Simulation summary

With harmonic transition-state theory on r²SCAN+rVV10//rev-vdW-DF2, we obtain for the formation of Al(CH3CH(CH2)CH3)2Cl* and Cu* from Al(CH3CH(CH2)CH3)2* and CuCl* on the Al-terminated (001) facet of θ-phase CuAl2 (remark: the same calculation in rev-vdW-DF2 missed its lab check on barriers; the surface itself rearranges; the saddle has no imaginary mode on a rigid slab) a log10 of the reverse rate coefficient in s⁻¹ per surface site at 300 °C, for unit coverages of the reacting species of 5.2.

With harmonic transition-state theory on RPBE//rev-vdW-DF2, we obtain for the reaction Mo(Cp)* → Mo* + (Cp)* on Mo(110) precovered with 10.7 O per nm² (in-plane cell area 1.12 nm²) (remark: the layer rearranges into a higher form than its reference, and a lower one may exist; the layer has a lower arrangement that the search missed; the saddle has no imaginary mode on a rigid slab; DFT didn't follow the whole path) a log10 of the reverse rate coefficient in s⁻¹ per surface site at 300 °C, for unit coverages of the reacting species of -3.1.

With harmonic transition-state theory on rev-vdW-DF2, we obtain for the reaction SiCl2I2* → SiClI2* + Cl* on Si-terminated C49-TiSi2(021) (axes a < c < b) (remark: this method missed its lab check on barriers; the surface itself rearranges; an adsorbate has partly split; a lower path, on which other bonds change too, may exist) a log10 of the reverse rate coefficient in s⁻¹ per surface site at 300 °C, for unit coverages of the reacting species of -4.8.

Calculations on the elementary reaction Ru(acac)3(ads) + O(ads) → Ru(CH3C(O)CHC(CH2)O)(acac)2(ads) + OH(ads) on the Ru(0001) surface (acac: acetylacetonate) with harmonic transition-state theory on rev-vdW-DF2 (remark: this method missed its lab check on barriers; close to its periodic image, so may depend on the cell's size; the barrier may be too low, as DFT didn't follow the whole path) yield a log10 of the reverse rate coefficient in s⁻¹ per surface site at 300 °C, for unit coverages of the reacting species of -6.7.

Calculations on the decomposition of *CH3NH to *CH3 and *NH over ScSi(010) terminated by both Sc and Si (lattice constants c < a < b) with harmonic transition-state theory on rev-vdW-DF2 (remark: this method missed its lab check on barriers; the program warned about an electronic state) yield a log10 of the reverse rate coefficient in s⁻¹ per surface site at 300 °C, for unit coverages of the reacting species of -2.7.

With harmonic transition-state theory on RPBE//rev-vdW-DF2, we obtain for the C–C scission step star-C4* → CCC* + C* on the Si-terminated (10-12) facet of NbSi2 (star-C4: three bare carbon atoms around a fourth) (remark: the surface itself rearranges; a lower minimum than the products' lies just after the saddle) a log10 of the reverse rate coefficient in s⁻¹ per surface site at 300 °C, for unit coverages of the reacting species of 5.8.

Calculations on the elementary step SiH2I2* → SiHI2* + H* on the Si-terminated (011) surface of MnP-type RhSi (axes b < a < c) with harmonic transition-state theory on RPBE//rev-vdW-DF2 (remark: it probably has a faster way to split; the saddle is mainly another motion than the bond's breaking) yield a log10 of the reverse rate coefficient in s⁻¹ per surface site at 300 °C, for unit coverages of the reacting species of 1.8 and a log10 of the reactive sticking probability at 300 °C of -6.7.

Calculations on the reaction SiH3F* → SiH2F* + H* on Si-terminated PtSi(011) (axes b < a < c) with harmonic transition-state theory on RPBE//rev-vdW-DF2 yield a log10 of the reverse rate coefficient in s⁻¹ per surface site at 300 °C, for unit coverages of the reacting species of -2.3 and a log10 of the reactive sticking probability at 300 °C of -8.2.

With harmonic transition-state theory on optB88-vdW//rev-vdW-DF2, we obtain for the reaction Mo(HCl)NCl2* → MoNCl2* + HCl* on Mo/N-terminated β-Mo2N(001) (remark: the same calculation in rev-vdW-DF2 missed its lab check on barriers) a log10 of the reverse rate coefficient in s⁻¹ per surface site at 300 °C, for unit coverages of the reacting species of 10.8.

Calculations on Ti(C2H4)Br3* → TiBr3* + C2H4* on Al-terminated Al3Ti(110) with harmonic transition-state theory on r²SCAN+rVV10//rev-vdW-DF2 (remark: the same calculation in rev-vdW-DF2 missed its lab check on barriers; may include the slab's own magnetism; the program warned about an electronic state) yield a log10 of the reverse rate coefficient in s⁻¹ per surface site at 300 °C, for unit coverages of the reacting species of 11.2.

With harmonic transition-state theory on r²SCAN+rVV10//rev-vdW-DF2, we obtain for the step NH2* + O* → NH* + OH* on the Ni-terminated δ-Ni2Si(100) surface (axis setting b < a < c) (remark: the same calculation in rev-vdW-DF2 missed its lab check on barriers) a log10 of the reverse rate coefficient in s⁻¹ per surface site at 300 °C, for unit coverages of the reacting species of 10.9.

With harmonic transition-state theory on r²SCAN+rVV10//rev-vdW-DF2, we obtain for N2H4* + F* → NH2NH* + HF* on W(110) (remark: the same calculation in rev-vdW-DF2 missed its lab check on barriers) a log10 of the reverse rate coefficient in s⁻¹ per surface site at 300 °C, for unit coverages of the reacting species of 7.7.

With harmonic transition-state theory on optB88-vdW//rev-vdW-DF2, we obtain for Cl transfer from TiCpCl3* to AlCl2* giving TiCpCl2* and AlCl3* on Al-terminated γ-TiAl(110) (remark: the same calculation in rev-vdW-DF2 missed its lab check on barriers; the program warned about an electronic state; the saddle is only one stage's, and another may be higher; DFT didn't follow the whole path) a log10 of the reverse rate coefficient in s⁻¹ per surface site at 300 °C, for unit coverages of the reacting species of 4.6.

Calculations on the reaction HCl* → Cl* + H* on Co/Si-terminated CoSi(100) precovered with 8.5 Cl per nm² (1.17 nm² cell) with harmonic transition-state theory on optB88-vdW//rev-vdW-DF2 (remark: the same calculation in rev-vdW-DF2 missed its lab check on clean surfaces' barriers; the surface itself rearranges; the layer rearranges into a higher form than its reference, and a lower one may exist) yield a log10 of the reverse rate coefficient in s⁻¹ per surface site at 300 °C, for unit coverages of the reacting species of 10.4.

With harmonic transition-state theory on r²SCAN+rVV10//rev-vdW-DF2, we obtain for the surface reaction RuCl4* + AlH2* ⟶ AlH2Cl* + RuCl3* on the Al-terminated RuAl(100) slab (remark: the same calculation in rev-vdW-DF2 missed its lab check on barriers; a bond is so stretched that an adsorbate may be little more than its pieces) a log10 of the reverse rate coefficient in s⁻¹ per surface site at 300 °C, for unit coverages of the reacting species of 1.0.

Calculations on the reaction Ir(MeCp)(chd)* → Ir(cyclo[CH2CHCHCHCHCH])(MeCp)* + H* on Ir(211) (chd: 1,3-cyclohexadiene) with harmonic transition-state theory on RPBE//rev-vdW-DF2 (remark: a pose with a barely broken bond is lower; DFT didn't follow the whole path) yield a log10 of the reverse rate coefficient in s⁻¹ per surface site at 300 °C, for unit coverages of the reacting species of -7.9.